Calculated properties

With HSE, we obtain for LiSbSiO5 (C2/c) a calculated smallest direct band-gap energy E_g,dir of 5.03 eV, a calculated E_g^SOC of 4.83 eV and a calculated lowest direct bandgap including spin-orbit interaction of 5.03 eV.

With GW (G0W0@r2SCAN), we obtain for Ba2ZnAs2 (#72) a calculated smallest direct band-gap energy E_g,dir of 1.53 eV, a QP renormalization factor Z_VBM of 0.76, a QP weight at the CBM of 0.78, a calculated E_g^SOC of 1.32 eV and a calculated lowest direct bandgap including spin-orbit interaction of 1.44 eV.

Calculations on Tl2HgNp3O12 (#12) with HSE yield a calculated smallest direct band-gap energy E_g,dir of 2.73 eV.

Calculations on CoPuO4(OH)2 (P-1) with HSE yield a calculated smallest direct band-gap energy E_g,dir of 2.78 eV.

With HSE, we obtain for NpB2O6 (C2) a calculated smallest direct band-gap energy E_g,dir of 3.66 eV.

With HSE, we obtain for Mg3Te4O11 (#2) a calculated smallest direct band-gap energy E_g,dir of 4.28 eV, a calculated E_g^SOC of 4.15 eV and a calculated lowest direct bandgap including spin-orbit interaction of 4.26 eV.

With HSE, we obtain for C6H11NO (#15) a calculated smallest direct band-gap energy E_g,dir of 6.08 eV and a calculated E_g^SOC of 6.06 eV.

With r2SCAN+rVV10, we obtain for C16H18O4 (#2) a calculated smallest direct band-gap energy E_g,dir of 3.44 eV.

Calculations on SrFeTi(PO4)3 (R3c) with HSE yield a calculated smallest direct band-gap energy E_g,dir of 4.05 eV.

With HSE, we obtain for beta-rubidium oxalate a calculated smallest direct band-gap energy E_g,dir of 4.69 eV and a calculated E_g^SOC of 4.69 eV.

Calculations on Ba2Cu2PaS5 (#12) with r²SCAN yield a calculated smallest direct band-gap energy E_g,dir of 0.06 eV and a calculated E_g^SOC of 0.00 eV.

With HSE, we obtain for C16H13NO (P-1) a calculated smallest direct band-gap energy E_g,dir of 2.64 eV and a calculated E_g^SOC of 2.48 eV.

Calculations on Cd4TeSe3 (P-43m) with GW (G0W0@r2SCAN) yield a calculated smallest direct band-gap energy E_g,dir of 1.59 eV, a QP renormalization factor Z_VBM of 0.77, a QP weight at the CBM of 0.80, a calculated E_g^SOC of 1.43 eV and a calculated lowest direct bandgap including spin-orbit interaction of 1.43 eV.

Calculations on RaCrS2 (#129) with HSE yield a calculated smallest direct band-gap energy E_g,dir of 1.16 eV.

Calculations on RbNp2Cl11 (Ibam) with r2SCAN+U yield a calculated smallest direct band-gap energy E_g,dir of 1.30 eV and a calculated E_g^SOC of 1.20 eV.

Calculations on KCoMnCl6 (#1) with HSE yield a calculated smallest direct band-gap energy E_g,dir of 1.78 eV.